Calculated properties

Formula & System & Theory & Remark & net GPC (Mo, 200 °C) [atoms/nm²] \\
\hline
thermal ALD of Mo on Mo(110) from Mo(C6H6)(CO)3, then N2O & doses: 10 Pa for 2 s then 100 Pa for 10 s, with 5 s purges & a mean-field microkinetic model on RPBE//rev-vdW-DF2 (worse than guessing on published processes) & this model missed its lab check; the model has no sink for the precursor's carbon, so any that stays limits growth; saturation is unsure, as dense layers rebuild the surface; unlimited, CVD-like growth from an endless supply of gas, with solid Mo2C favoured & 100 \\